We ran HSE06 with 50% exact exchange on Bi3La2Li3 (No. 166) (share: 50) and found that its E_g (HSE06, α = 50%) is 0.32 eV.